DFT results

| Compound | Symmetry | System | Theory | Result |
|---|---|---|---|---|
| K2PbMo2O8 | R-3m | on the lattice of Tl2PbMo2O8 | PBEsol | directional harmonic mean hole mass ⟨1/m_h*⟩⁻¹ 1.166 mₑ |
| La4Au3Ga | Pmm2 | - | PBEsol | DOS near E_F (about ±0.2 eV) 0.968 states/eV per atom |
| Zr5TiGa2C2 | Amm2 | - | PBEsol | DOS near E_F (about ±0.2 eV) 0.767 states/eV per atom; Hill shear modulus 84.58 GPa; E_Hill 211.5 GPa; Poisson's ratio (Voigt–Reuss–Hill average) 0.250; isotropic aggregate V_P 6.199 km/s; shear sound speed (polycrystalline) 3.578 km/s |
| W2MoCo2Ni7 | C2/m | -4.5% biaxial strain in the (010) plane, other dimensions held | EAM (force field) | strain energy per atom 68.51 meV atom⁻¹; ⟨σ_∥⟩ (tension positive) -22.34 GPa |